LAK predicts that the (0001) facet of lonsdaleite (C) (P6_3/mmc, #194) (14.6 Å film, hydrogen-capped) has an ionization potential of 3.24 eV.

r²SCAN predicts that the tetragonal SrMoO4(0 0 1) surface (6.1 Å film) has an ionization potential of 7.29 eV.

When AlN (P63mc) is measured, the ionisation energy is 9.5 eV (air-exposed epitaxial film, unchanged after sputter and anneal, synchrotron ARUPS). HSE06@PBE gives the (110) surface of AlN (F-43m) (9.3 Å film) an ionization potential of 6.58 eV.

GGA-PBE predicts that the hexagonal MgCd2Se3(10-10) surface (P6_3mc, #186) (7.5 Å film) has an ionization potential of 5.83 eV.

Experimentally, SiO2 (amorphous) has an ionisation energy of 9.4 eV. r²SCAN gives the α-quartz SiO2(0001) surface (P3_221, #154) (9.1 Å film) an ionization potential of 8.73 eV.

WC predicts that the beta-Si3N4(0001) surface (7.3 Å film) has an ionization potential of 5.75 eV.

PBE+D3(BJ) gives the cubic H4NBr(1 1 0) surface (P-43m, #215) (11.2 Å film) an ionization potential of 5.57 eV.

GGA-PBE gives the (11-20) surface of Zn2PI (R3m) (8.1 Å film) an ionization potential of 5.43 eV.

GGA-PBEsol predicts that the tetragonal Mg2SnZnO4(1 1 0) surface (I4mm, #107) (10.9 Å film) has an ionization potential of 4.60 eV.

revPBE predicts that the tetragonal ordered Ge0.5Si0.5O2(0 0 1) surface (P-42_1m, #113) (16.7 Å film) has an ionization potential of 6.08 eV.

Measurements on AlAs (F-43m) find an ionisation energy of 6 eV. RPBE gives the WZ AlAs(10-10) surface (10.3 Å film) an ionization potential of 5.24 eV.

GGA-PBEsol predicts that the rhombohedral ordered Ga0.5Al0.5N(11-20) surface (R3m, #160) (9.4 Å film) has an ionization potential of 5.74 eV.